1. PbBa3S2O10 (space group Cm, #8): GGA-PBEsol (remark: doubtful: it includes the strain energy of another functional's geometry) mixing energy relative to Pb2SO5 and Ba2SO5 in the C2/m structure -45.48 meV/atom